First-principles data

Crystal & Space group & Case & Method & Remark & Result \\
\hline
gas-phase ion-pair formation e⁻ + Ru(allyl)2(CO) → Ru(allyl)2⁻ + CO⁺ + e⁻ & - & - & B2GP-PLYP-D3(BJ)//ωB97X-D3(BJ) & not checked against measurements & thermochemical threshold energy at 0 K 14.95 eV \\
vacancy-compensated Mg-doped ZrO$_{2}$ (monoclinic, P21/c) with 3.12% Mg on cation sites and 1.56% vacancies on O sites & - & epitaxially strained to the (001) plane of the polar phase at -3% biaxial strain, in its own lowest-energy orientation, single Zr$_{31}$MgO$_{63}$ SQS & r2SCAN+rVV10 & - & mean Bader charge of Mg 1.76 e; mean Bader charge of Zr 2.67 e; mean Bader charge of O -1.34 e \\
gas-phase dissociation Me-amd⁺ (rearranged) → CH3NC(CH3)NCH2⁺ + H & - & parent molecule: the neutral radical of the N,N'-dimethylacetamidinato ligand & ωB97M-V//ωB97X-D3(BJ) & not checked against measurements & dissociation energy at 0 K 1.92 eV \\
self-trapped-hole peroxide center with net charge +2 in amorphous In-Zn mixed oxide ([In]:[Zn] = 1:2) & - & mean value for sites at the upper edge of the valence band & DFT-HSE06 & a learned potential made the glass; not checked against measurements, and a related check on crystals missed & transition level below conduction band (+2/0) 1.38 eV; transition level above valence band (+2/0) 0.67 eV \\
beta-Si$_{3}$N$_{4}$ (0001) with 6.0 OH and 6.0 NH groups per nm² & - & reaction C3H9OSi* + H* → C3H10OSi at a full inhibitor layer of (dimethylamino)trimethylsilane (bound by SiMe3(NMe2) + H* → SiC3H9* + C2H7N; 2.0 per nm²), cell footprint 1.50 nm² & ωB97M-V//r2SCAN+rVV10 & r2SCAN+rVV10 missed its lab check on layers' densities and losses; the product isn't quite the equation's; the slab has a lower form & reaction energy (to the separated products) 4.44 eV \\
glassy In$_{2}$O$_{3}$ & - & In atom (bonded to 6 O; 2.64 Å from the defect) at interstitial H (charge -1; as a hydroxyl; nearest metals In at 2.6 Å, In at 2.7 Å, In at 2.8 Å, In at 2.9 Å and In at 3.0 Å) & HSE06 on r2SCAN geometries & such values missed their lab check, which had only other elements; a learned potential made the glass; metals trap two of the electrons, and in HSE06 such forms are almost never as stable as charge +1; includes a lasting rearrangement of the glass & quadrupole coupling C_Q of ¹¹⁵In 182 MHz \\
bond scission of adsorbed CH$_{2}$CHC that gives CHCHC* and H* on ruthenium (0001) & - & - & harmonic transition-state theory on r2SCAN+rVV10//rev-vdW-DF2 & the same calculation in rev-vdW-DF2 missed its lab check on barriers & log10 of the forward rate constant in s⁻¹ (200 °C) 10.7; log10 of the forward rate constant in s⁻¹ (300 °C) 11.1; log10 of the forward rate constant in s⁻¹ (400 °C) 11.4; log10 of the backward rate constant in s⁻¹ (300 °C, per site at unit coverages) 7.9 \\
epitaxial Ir strained to the in-plane lattice of Au(110) & - & - & r2SCAN+rVV10 & - & biaxial misfit strain (positive if stretched) (against its own fcc (110)) 7.0 % \\
gas-phase reaction WO2(OiPr)2 → WO2H(OiPr) + Me2CO & - & - & ωB97M(2)//PBE0-D3(BJ) & not checked against measurements & activation enthalpy at 298 K (one step) 172.2 kJ/mol \\
H + Y system (two neutral atoms in free space) & - & most stable electronic state found within the spin-unrestricted approach & scalar-relativistic LDA & unlike r2SCAN's & net number of unpaired spins (0.1 Å apart) 2; net number of unpaired spins (0.125 Å apart) 2; net number of unpaired spins (0.15 Å apart) 2; net number of unpaired spins (0.2 Å apart) 2; net number of unpaired spins (0.25 Å apart) 2; net number of unpaired spins (0.3 Å apart) 2 \\
Ta$_{2}$N & P$\bar{3}$m1, No. 164 & hydrogen atoms randomly occupying nitrogen lattice sites, 18% of N sites, equivalent to 6.1 per 100 total lattice sites, no thermal vibrations, isotropic average & LDA + Kubo-Greenwood on PBEsol geometries & not checked against measurements & residual resistivity 78.6 μΩ cm; residual resistivity per defect concentration 13 μΩ cm per % of sites \\
gaseous IrCp(C2H4)2 & - & name: (cyclopentadienyl)bis(ethylene)iridium & PBE0-D3(BJ)//ωB97X-D3(BJ) & not checked against measurements & vertical ionization energy 7.46 eV; adiabatic ionization energy 6.99 eV \\